Relaxed structures from a DFT study of NbI5 adsorbed on Si-terminated NbSi2(10-12) precovered with 6.5 CH3 per nm²

They can include metastable forms and reference structures, such as a clean host or a free molecule. Learned potentials proposed many of the starting structures, and made any amorphous part.

A slab (C10H30I5Nb28Si60), relaxed in rev-vdW-DF2 with the first 45 atoms held:
133
Lattice="14.3393 0 0 -4.658 10.7008 0 0 0 27.5" pbc="T T F"
Si 10.837 1.617 6
Si 6.56 2.243 6.037
Si -0.275 5.184 6
Si 9.787 5.81 6.037
Si 2.952 8.751 6
Si -1.325 9.377 6.037
Si 13.782 0.504 6.487
Si 2.67 4.071 6.487
Si 5.897 7.638 6.487
Nb 8.364 0.541 6.881
Si 4.105 1.081 6.863
Nb 11.592 4.108 6.881
Si 7.332 4.648 6.863
Nb 0.479 7.674 6.881
Si 10.559 8.215 6.863
Nb 0.284 2.986 7.313
Nb 3.511 6.553 7.313
Nb 6.738 10.12 7.313
Nb 1.702 0.082 7.744
Nb 4.929 3.648 7.744
Nb 8.156 7.215 7.744
Si 9.119 3.031 7.763
Si -1.993 6.598 7.763
Si 1.234 10.165 7.763
Si 12.238 1.901 8.138
Si 1.126 5.468 8.138
Si 4.353 9.035 8.138
Si 6.803 2.023 8.588
Si 2.526 2.649 8.626
Si 10.03 5.59 8.588
Si 5.753 6.216 8.626
Si -1.082 9.157 8.588
Si 8.981 9.783 8.626
Si 9.748 0.911 9.076
Si -1.364 4.478 9.076
Si 1.863 8.045 9.076
Nb 4.331 0.947 9.47
Si 0.071 1.487 9.451
Nb 7.558 4.514 9.47
Si 3.298 5.054 9.451
Nb 10.785 8.081 9.47
Si 6.525 8.621 9.451
Nb 10.589 3.393 9.901
Nb -0.523 6.96 9.901
Nb 2.704 10.526 9.901
Nb 12.012 0.46 10.291
Si 5.085 3.428 10.297
Nb 0.886 4.055 10.314
Nb 4.11 7.63 10.282
Si 8.337 7.009 10.375
Si -2.8 10.562 10.368
Si 8.21 2.307 10.677
Si 11.434 5.866 10.683
Si 0.32 9.422 10.716
Si 2.702 2.392 11.219
Si 12.851 3.112 11.197
Si 5.94 5.993 11.208
Si 1.718 6.654 11.164
Si 9.216 9.517 11.232
Si 4.97 10.227 11.181
Si 5.702 1.316 11.722
Si -2.155 8.463 11.674
Si 8.917 4.909 11.817
Nb 3.534 4.952 11.92
Nb 0.288 1.4 12.052
Si -0.717 5.473 12.126
Nb 6.7 8.505 12.051
Si 10.371 1.871 12.223
Si 2.531 8.998 12.153
Nb 6.57 3.738 12.36
Nb 3.36 0.188 12.544
Nb 9.849 7.331 12.579
Si 12.379 0.274 12.811
Nb 7.975 0.843 12.758
Nb 11.211 4.472 12.786
Si 4.326 7.297 12.845
Si 1.233 4.16 12.876
Nb 0.113 8.004 12.952
Si 4.295 2.772 13.145
Si 7.215 6.245 13.295
Si -3.69 9.901 13.255
Si 1.064 10.348 13.543
Si 12.335 2.375 13.721
Si 8.867 3.17 13.684
Si -2.138 6.69 13.714
Si 4.578 9.47 13.729
Si 2.125 6.316 13.762
H 7.201 8.675 14.14
H 0.698 1.851 14.172
C 0.855 2.966 14.305
C 7.418 9.776 14.252
H 6.271 3.753 14.48
C 5.287 3.231 14.718
H 8.379 9.766 14.802
H 7.614 0.971 14.878
H 1.761 2.984 14.933
H 0.027 3.328 14.93
H 11.444 4.447 14.911
H 6.676 10.206 14.932
C 6.723 0.28 15.039
H 5.443 5.963 15.026
C -2.189 5.319 15.095
C 6.522 6.157 15.1
H 4.738 3.993 15.283
H -1.181 4.919 15.268
Nb -2.562 8.757 15.339
I 3.17 0.661 15.431
H 5.573 2.428 15.398
I 9.463 7.16 15.447
C 12.231 2.057 15.594
C 8.892 3.367 15.595
H 3.23 5.006 15.587
C 2.482 5.811 15.581
H 6.658 7.11 15.624
C 4.634 9.169 15.64
H 2.455 10.115 15.577
H 6.085 0.83 15.738
H 6.979 5.369 15.716
H 11.315 1.476 15.788
I 0.161 8.121 15.792
H 13.081 1.449 15.933
H 9.234 4.357 15.927
H 5.514 8.588 15.937
H 9.573 2.615 16.018
H 7.891 3.185 16.017
H 11.764 5.719 16.042
H 3.748 8.597 15.953
H 1.573 5.437 16.077
H 12.19 2.976 16.193
H 2.873 6.643 16.186
H 4.645 10.121 16.194
I -4.471 10.33 16.983
I -2.326 7.679 18.082

A slab (C10H30I5Nb28Si60, net moment 0.6 μB), relaxed in rev-vdW-DF2 with the first 45 atoms held:
133
Lattice="14.3393 0 0 -4.658 10.7008 0 0 0 27.5" pbc="T T F"
Si 10.837 1.617 6
Si 6.56 2.243 6.037
Si -0.275 5.184 6
Si 9.787 5.81 6.037
Si 2.952 8.751 6
Si -1.325 9.377 6.037
Si 13.782 0.504 6.487
Si 2.67 4.071 6.487
Si 5.897 7.638 6.487
Nb 8.364 0.541 6.881
Si 4.105 1.081 6.863
Nb 11.592 4.108 6.881
Si 7.332 4.648 6.863
Nb 0.479 7.674 6.881
Si 10.559 8.215 6.863
Nb 0.284 2.986 7.313
Nb 3.511 6.553 7.313
Nb 6.738 10.12 7.313
Nb 1.702 0.082 7.744
Nb 4.929 3.648 7.744
Nb 8.156 7.215 7.744
Si 9.119 3.031 7.763
Si -1.993 6.598 7.763
Si 1.234 10.165 7.763
Si 12.238 1.901 8.138
Si 1.126 5.468 8.138
Si 4.353 9.035 8.138
Si 6.803 2.023 8.588
Si 2.526 2.649 8.626
Si 10.03 5.59 8.588
Si 5.753 6.216 8.626
Si -1.082 9.157 8.588
Si 8.981 9.783 8.626
Si 9.748 0.911 9.076
Si -1.364 4.478 9.076
Si 1.863 8.045 9.076
Nb 4.331 0.947 9.47
Si 0.071 1.487 9.451
Nb 7.558 4.514 9.47
Si 3.298 5.054 9.451
Nb 10.785 8.081 9.47
Si 6.525 8.621 9.451
Nb 10.589 3.393 9.901
Nb -0.523 6.96 9.901
Nb 2.704 10.526 9.901
Si 5.097 3.434 10.322
Nb 0.902 4.069 10.283
Si 8.321 7 10.334
Nb 4.119 7.619 10.271
Si -2.814 10.564 10.331
Nb 12.013 0.519 10.392
Si 8.169 2.31 10.686
Si 11.434 5.845 10.72
Si 0.313 9.436 10.697
Si 12.863 3.103 11.108
Si 1.735 6.633 11.141
Si 2.727 2.426 11.233
Si 5.96 6.002 11.248
Si 4.98 10.224 11.212
Si 9.145 9.57 11.292
Si 5.675 1.343 11.769
Si 8.94 4.898 11.802
Si -2.193 8.47 11.78
Nb 0.316 1.421 11.975
Si 10.301 1.869 12.041
Nb 3.504 4.94 11.986
Nb 6.704 8.478 11.994
Si -0.675 5.423 12.122
Si 2.529 8.982 12.172
Nb 3.329 0.213 12.428
Nb 6.569 3.782 12.428
Nb 9.797 7.33 12.452
Nb 7.934 0.821 12.79
Nb 11.278 4.309 12.844
Nb 0.115 7.94 12.797
Si 1.185 3.967 12.851
Si 4.32 7.276 12.853
Si 12.348 1.276 13.161
Si 4.159 2.741 13.204
Si 7.406 6.303 13.234
Si -3.715 9.898 13.205
Si 8.916 3.107 13.576
Si -2.166 6.678 13.555
Si 0.989 10.283 13.553
Si 4.614 9.442 13.739
Si 1.963 6.308 13.76
Si -0.824 3.269 13.953
H 6.264 4.22 14.527
H 3.043 0.722 14.578
H 9.556 7.812 14.552
H 7.128 10.004 14.643
C 3.371 1.803 14.693
C 6.651 5.282 14.683
C 9.953 8.875 14.682
C 11.857 0.397 14.779
H 7.591 0.846 14.901
H 10.892 4.353 14.932
H -0.18 7.911 14.884
C 6.553 0.386 15.041
H 2.447 2.323 14.989
H 5.757 5.815 15.046
C -1.183 7.376 15.034
H 10.882 0.746 15.149
C 9.903 3.791 15.071
H 9.095 9.396 15.125
H 5.968 1.202 15.482
H 7.374 5.188 15.504
H -3.609 8.771 15.451
H 12.617 0.582 15.555
H 4.056 1.773 15.553
H 9.318 4.521 15.649
C 2.287 5.922 15.607
H -1.752 8.104 15.626
C 4.654 9.111 15.63
H 10.181 2.954 15.73
H 2.911 5.022 15.727
H -0.917 6.532 15.688
C -0.509 3.095 15.823
H 2.073 10.312 15.801
H 5.48 8.432 15.889
H 3.71 8.637 15.939
H 0.183 2.268 16.051
H 1.339 5.769 16.145
H 2.803 6.769 16.086
H -0.068 4.025 16.215
H 4.778 10.039 16.208
H 12.891 2.917 16.369
I 7.862 7.326 17.629
I -2.196 10.032 17.86
I 11.421 6.281 18.157
I 13.199 0.18 18.64
Nb 10.012 8.573 18.76
I 10.053 8.313 21.364

A slab (C10H30I5Nb28Si60), relaxed in rev-vdW-DF2 with the first 45 atoms held:
133
Lattice="14.3393 0 0 -4.658 10.7008 0 0 0 27.5" pbc="T T F"
Si 10.837 1.617 6
Si 6.56 2.243 6.037
Si -0.275 5.184 6
Si 9.787 5.81 6.037
Si 2.952 8.751 6
Si -1.325 9.377 6.037
Si 13.782 0.504 6.487
Si 2.67 4.071 6.487
Si 5.897 7.638 6.487
Nb 8.364 0.541 6.881
Si 4.105 1.081 6.863
Nb 11.592 4.108 6.881
Si 7.332 4.648 6.863
Nb 0.479 7.674 6.881
Si 10.559 8.215 6.863
Nb 0.284 2.986 7.313
Nb 3.511 6.553 7.313
Nb 6.738 10.12 7.313
Nb 1.702 0.082 7.744
Nb 4.929 3.648 7.744
Nb 8.156 7.215 7.744
Si 9.119 3.031 7.763
Si -1.993 6.598 7.763
Si 1.234 10.165 7.763
Si 12.238 1.901 8.138
Si 1.126 5.468 8.138
Si 4.353 9.035 8.138
Si 6.803 2.023 8.588
Si 2.526 2.649 8.626
Si 10.03 5.59 8.588
Si 5.753 6.216 8.626
Si -1.082 9.157 8.588
Si 8.981 9.783 8.626
Si 9.748 0.911 9.076
Si -1.364 4.478 9.076
Si 1.863 8.045 9.076
Nb 4.331 0.947 9.47
Si 0.071 1.487 9.451
Nb 7.558 4.514 9.47
Si 3.298 5.054 9.451
Nb 10.785 8.081 9.47
Si 6.525 8.621 9.451
Nb 10.589 3.393 9.901
Nb -0.523 6.96 9.901
Nb 2.704 10.526 9.901
Nb 12.007 0.473 10.283
Si 5.07 3.447 10.33
Nb 0.896 4.033 10.28
Si 8.343 7.005 10.335
Nb 4.108 7.615 10.281
Si -2.807 10.593 10.351
Si 8.216 2.317 10.657
Si 11.43 5.855 10.697
Si 0.311 9.429 10.708
Si 12.845 3.078 11.197
Si 5.958 5.977 11.166
Si 1.72 6.689 11.239
Si 9.212 9.527 11.212
Si 4.971 10.25 11.166
Si 2.775 2.415 11.259
Si -2.166 8.501 11.637
Si 5.667 1.368 11.726
Si 8.987 4.896 11.813
Nb 0.281 1.367 12.032
Nb 3.506 4.97 12.013
Nb 6.723 8.528 12.044
Si -0.654 5.359 12.15
Si 10.389 1.858 12.173
Si 2.514 9.023 12.204
Nb 6.623 3.777 12.347
Nb 3.308 0.207 12.545
Nb 9.811 7.345 12.534
Nb 7.947 0.89 12.732
Si 12.337 0.343 12.795
Si 1.287 3.866 12.781
Si 4.486 7.502 12.777
Nb 11.271 4.434 12.854
Nb 0.068 8.066 12.951
Si 7.399 6.258 13.109
Si 4.313 2.84 13.347
Si -3.741 9.866 13.259
Si -2.166 6.752 13.374
Si 1.009 10.434 13.537
Si 8.99 3.093 13.705
Si 4.595 9.642 13.721
Si 1.271 5.946 13.799
Si 12.358 2.373 13.865
H 0.533 1.638 14.145
H 3.802 5.306 14.145
H 7.132 8.73 14.137
C 0.804 2.73 14.217
C 4.022 6.404 14.233
C 7.383 9.825 14.222
H 6.456 4.16 14.446
C 6.954 5.168 14.616
H 8.367 9.795 14.717
H 7.604 1.027 14.819
H 1.711 2.681 14.827
H 0.041 3.244 14.816
H 3.196 6.887 14.765
H 4.884 6.443 14.907
H 6.675 10.263 14.933
C 6.649 0.44 15.007
H 7.885 4.95 15.145
Nb -2.613 8.486 15.147
C 4.34 3.143 15.273
H 6.293 5.644 15.349
I 2.842 0.402 15.442
H 4.643 4.179 15.462
I 9.198 7.401 15.479
H 6.033 1.127 15.594
C 9.02 3.011 15.635
C 1.533 5.355 15.619
C 4.631 9.192 15.603
C 12.554 1.799 15.694
H 2.194 4.486 15.658
I 12.012 5.271 15.729
H 2.293 10.316 15.661
H 13.307 1.002 15.791
H 5.065 2.506 15.791
H 3.383 3 15.79
I 0.135 8.26 15.845
H 5.446 8.495 15.85
H 9.661 2.158 15.905
H 3.68 8.721 15.896
H 8.017 2.821 16.047
H 0.554 5.086 16.042
H 11.593 1.41 16.063
H 9.443 3.904 16.116
H 4.753 10.1 16.216
H 1.959 6.137 16.259
H 12.842 2.63 16.352
I -2.865 8.649 17.991

A slab (C10H30I5Nb28Si60, net moment 0.6 μB), relaxed in rev-vdW-DF2 with the first 45 atoms held:
133
Lattice="14.3393 0 0 -4.658 10.7008 0 0 0 27.5" pbc="T T F"
Si 10.837 1.617 6
Si 6.56 2.243 6.037
Si -0.275 5.184 6
Si 9.787 5.81 6.037
Si 2.952 8.751 6
Si -1.325 9.377 6.037
Si 13.782 0.504 6.487
Si 2.67 4.071 6.487
Si 5.897 7.638 6.487
Nb 8.364 0.541 6.881
Si 4.105 1.081 6.863
Nb 11.592 4.108 6.881
Si 7.332 4.648 6.863
Nb 0.479 7.674 6.881
Si 10.559 8.215 6.863
Nb 0.284 2.986 7.313
Nb 3.511 6.553 7.313
Nb 6.738 10.12 7.313
Nb 1.702 0.082 7.744
Nb 4.929 3.648 7.744
Nb 8.156 7.215 7.744
Si 9.119 3.031 7.763
Si -1.993 6.598 7.763
Si 1.234 10.165 7.763
Si 12.238 1.901 8.138
Si 1.126 5.468 8.138
Si 4.353 9.035 8.138
Si 6.803 2.023 8.588
Si 2.526 2.649 8.626
Si 10.03 5.59 8.588
Si 5.753 6.216 8.626
Si -1.082 9.157 8.588
Si 8.981 9.783 8.626
Si 9.748 0.911 9.076
Si -1.364 4.478 9.076
Si 1.863 8.045 9.076
Nb 4.331 0.947 9.47
Si 0.071 1.487 9.451
Nb 7.558 4.514 9.47
Si 3.298 5.054 9.451
Nb 10.785 8.081 9.47
Si 6.525 8.621 9.451
Nb 10.589 3.393 9.901
Nb -0.523 6.96 9.901
Nb 2.704 10.526 9.901
Si 5.098 3.434 10.324
Nb 0.903 4.069 10.282
Si 8.32 7 10.332
Nb 4.119 7.619 10.272
Si -2.811 10.565 10.33
Nb 12.013 0.518 10.391
Si 8.168 2.31 10.686
Si 11.436 5.844 10.72
Si 0.313 9.435 10.701
Si 12.863 3.103 11.107
Si 1.733 6.635 11.146
Si 2.728 2.426 11.236
Si 4.978 10.223 11.208
Si 5.959 6.003 11.25
Si 9.147 9.57 11.283
Si 5.677 1.343 11.77
Si 8.942 4.897 11.802
Si -2.192 8.473 11.78
Nb 0.314 1.42 11.973
Si 10.302 1.867 12.039
Nb 3.505 4.941 11.988
Nb 6.704 8.481 11.989
Si -0.673 5.426 12.126
Si 2.526 8.983 12.174
Nb 3.33 0.214 12.432
Nb 6.57 3.785 12.431
Nb 9.798 7.33 12.443
Nb 7.938 0.82 12.79
Si 1.187 3.965 12.849
Nb 11.281 4.306 12.846
Nb 0.112 7.943 12.806
Si 4.314 7.275 12.853
Si 12.345 1.272 13.16
Si 4.163 2.743 13.208
Si 7.411 6.311 13.228
Si -3.725 9.899 13.2
Si 8.917 3.106 13.571
Si -2.175 6.678 13.551
Si 0.993 10.287 13.56
Si 4.618 9.436 13.739
Si 1.953 6.301 13.771
Si -0.818 3.255 13.951
H 9.586 7.786 14.534
H 3.035 0.722 14.574
H 6.322 4.255 14.576
C 3.377 1.799 14.692
C 6.674 5.328 14.714
C 9.912 8.874 14.658
H 7.09 10.028 14.668
C 11.85 0.419 14.796
H 7.612 0.86 14.887
H 10.9 4.344 14.931
H -0.21 7.9 14.919
C 6.572 0.401 15.028
H 2.459 2.325 14.995
C -1.234 7.405 15.047
C 9.909 3.783 15.066
H 5.767 5.85 15.06
H 9.012 9.36 15.054
H 10.885 0.796 15.166
H 5.989 1.214 15.477
H 7.401 5.269 15.536
H -3.694 8.819 15.473
H 12.626 0.595 15.558
H 4.061 1.751 15.551
H 9.324 4.512 15.643
C 2.278 5.902 15.611
H -1.82 8.177 15.563
C 4.661 9.086 15.631
H 10.183 2.946 15.726
H 2.911 5.008 15.722
H -1.016 6.581 15.746
C -0.465 3.018 15.806
H 2.089 10.327 15.788
H 5.466 8.374 15.873
H 3.705 8.64 15.946
H 0.148 2.12 15.984
H 2.777 6.751 16.103
H 0.085 3.887 16.199
H 1.331 5.738 16.151
H 4.817 10.004 16.215
H 12.944 2.929 16.387
I -2.706 10.428 17.752
I 10.279 6.883 17.885
I 0.725 8.938 18.13
Nb -1.768 8.059 18.83
I -0.693 5.548 18.88
I -2.102 8.524 21.374

A slab (C10H30I5Nb28Si60), relaxed in rev-vdW-DF2 with the first 45 atoms held:
133
Lattice="14.3393 0 0 -4.658 10.7008 0 0 0 27.5" pbc="T T F"
Si 10.837 1.617 6
Si 6.56 2.243 6.037
Si -0.275 5.184 6
Si 9.787 5.81 6.037
Si 2.952 8.751 6
Si -1.325 9.377 6.037
Si 13.782 0.504 6.487
Si 2.67 4.071 6.487
Si 5.897 7.638 6.487
Nb 8.364 0.541 6.881
Si 4.105 1.081 6.863
Nb 11.592 4.108 6.881
Si 7.332 4.648 6.863
Nb 0.479 7.674 6.881
Si 10.559 8.215 6.863
Nb 0.284 2.986 7.313
Nb 3.511 6.553 7.313
Nb 6.738 10.12 7.313
Nb 1.702 0.082 7.744
Nb 4.929 3.648 7.744
Nb 8.156 7.215 7.744
Si 9.119 3.031 7.763
Si -1.993 6.598 7.763
Si 1.234 10.165 7.763
Si 12.238 1.901 8.138
Si 1.126 5.468 8.138
Si 4.353 9.035 8.138
Si 6.803 2.023 8.588
Si 2.526 2.649 8.626
Si 10.03 5.59 8.588
Si 5.753 6.216 8.626
Si -1.082 9.157 8.588
Si 8.981 9.783 8.626
Si 9.748 0.911 9.076
Si -1.364 4.478 9.076
Si 1.863 8.045 9.076
Nb 4.331 0.947 9.47
Si 0.071 1.487 9.451
Nb 7.558 4.514 9.47
Si 3.298 5.054 9.451
Nb 10.785 8.081 9.47
Si 6.525 8.621 9.451
Nb 10.589 3.393 9.901
Nb -0.523 6.96 9.901
Nb 2.704 10.526 9.901
Nb 12.01 0.496 10.31
Si 5.088 3.436 10.306
Nb 0.898 4.055 10.338
Si 8.324 7.005 10.323
Nb 4.123 7.635 10.267
Si -2.789 10.547 10.39
Si 8.209 2.309 10.642
Si 11.427 5.876 10.748
Si 0.32 9.418 10.721
Si 4.975 10.18 11.11
Si 12.833 3.035 11.221
Si 5.971 6.013 11.24
Si 1.731 6.651 11.157
Si 9.157 9.53 11.196
Si 2.743 2.41 11.311
Si 5.652 1.357 11.738
Si 8.951 4.867 11.723
Si -2.099 8.354 11.777
Nb 3.587 4.989 11.948
Nb 0.282 1.348 11.995
Si -0.723 5.379 12.047
Si 10.362 1.847 12.103
Nb 6.717 8.521 12.101
Si 2.549 9.029 12.16
Nb 6.609 3.754 12.348
Nb 9.82 7.298 12.394
Nb 3.325 0.154 12.574
Nb 7.955 0.857 12.699
Nb 11.205 4.395 12.822
Si 4.332 7.523 12.825
Si 12.198 0.31 12.911
Si 1.364 4.119 12.887
Nb 0.21 7.988 12.951
Si 7.408 6.198 13.222
Si -3.879 9.856 13.212
Si 4.24 2.852 13.319
Si 1.074 10.386 13.521
Si 8.952 3.055 13.694
Si 5.015 9.91 13.703
Si 2.308 6.511 13.787
H 0.709 1.763 14.002
Si 11.986 2.326 14.084
C 0.728 2.889 14.179
Si -1.219 6.029 14.24
H 7.214 8.697 14.301
H -0.269 3.22 14.486
H 6.506 3.874 14.536
C 7.051 7.62 14.513
C 6.737 4.965 14.608
Nb -2.415 8.369 14.707
H 7.682 0.973 14.767
I 10.251 6.083 14.938
C 6.701 0.442 14.972
H 5.818 5.444 14.963
H 6.098 7.485 15.031
H 1.368 2.911 15.074
C 4.146 3.152 15.219
H 7.873 7.419 15.213
I 2.994 0.305 15.398
H 4.517 4.163 15.396
H 7.495 5.026 15.401
H 6.1 1.187 15.506
C 8.905 2.93 15.631
H 3.129 3.114 15.626
H 3.897 5.877 15.613
C 2.884 6.298 15.609
C 5.109 9.726 15.62
H 2.324 10.344 15.671
H 4.766 2.469 15.816
I 0.288 8.274 15.784
I 9.422 9.757 15.758
H 9.443 2.012 15.903
H 0.377 4.95 15.937
C -0.701 5.134 15.851
C 12.059 1.953 15.96
H 7.873 2.823 15.995
H -1.234 4.186 15.96
H 4.533 8.851 15.96
H 6.138 9.611 15.99
H 2.938 7.286 16.09
H 4.667 10.616 16.09
H 11.563 1.009 16.218
H 9.375 3.757 16.179
H 2.241 5.661 16.233
H 13.112 1.863 16.269
H 11.598 2.773 16.529
H -1.009 5.78 16.687
I -2.572 7.91 17.721
